Simulation summary

Task: estimate the SevenNet-0 (machine-learned potential) result for CdLaPd (space group P-62m).
Answer: E_f -0.70 eV atom⁻¹

Task: estimate the PW91 result for orthorhombic PtFe6Mn (space group Cmmm, orthorhombic).
Answer: calculated E_gap 0.00 eV

Q: What does LAK give for SiO2 (space group P6222) (remark: doubtful: it includes the strain energy of another functional's geometry)?
A: The energy difference ΔE with respect to the P1 phase is -59.62 meV/atom.

Task: estimate the PW91 result for cubic MoWO6 (space group Fm-3m, cubic).
Answer: frequency of the lowest Γ-point optical mode (negative values denote imaginary frequencies) -699.1 cm⁻¹

Task: estimate the PBEsol result for MgZn4S5 (space group R3m).
Answer: average electron effective mass 0.18 m_e

Task: estimate the LAK result for tetragonal NbZrN2 (space group P4/mmm, tetragonal).
Answer: electronic density of states near the Fermi level (within about 0.2 eV) 0.433 states/eV per atom and average vF 8.319 10⁵ m/s

Task: estimate the GFN1-xTB (tight binding) result for hexagonal SnGe (space group P63mc, hexagonal) (under an applied pressure of 4.5 GPa).
Answer: enthalpy referenced to the sphalerite-type structure 21.30 meV/atom

Task: estimate the PBE result for monoclinic KLiMoO4 (lithium potassium molybdate) (space group Cm, monoclinic).
Answer: calculated lowest direct bandgap 3.806 eV